amorphous Si3N4 with 4.3 NH2 and 4.3 NH per nm² versus amorphous SiO2 with 4.1 OH per nm², initial uptake of MoO2Br2 with no inhibitor, precursor at 10 Pa
functional: transition-state theory on HSE06-D3(BJ)//r2SCAN+rVV10 (no better than guessing on published processes)
remark: r2SCAN+rVV10 missed its lab check on sticking probabilities; first steps on ideal surfaces, not a film's selectivity; one patch of a glass that a learned potential made; the limits are for a further step that takes 1 s or no time; the slab has a lower form; this approach missed its lab check on selectivity
lower limit of the base-10 logarithm of the rate of uptake on Si3N4 relative to that on SiO2 at 250 °C: 2.6
lower limit of the base-10 logarithm of the rate of uptake on Si3N4 relative to that on SiO2 at 400 °C: 3.2
lower limit of the base-10 logarithm of the rate of uptake on Si3N4 relative to that on SiO2 at 550 °C: 3.5
upper estimate of the log10 relative uptake rate, Si3N4 versus SiO2, at 250 °C: 4.6
upper estimate of the log10 relative uptake rate, Si3N4 versus SiO2, at 400 °C: 4.7
upper estimate of the log10 relative uptake rate, Si3N4 versus SiO2, at 550 °C: 4.7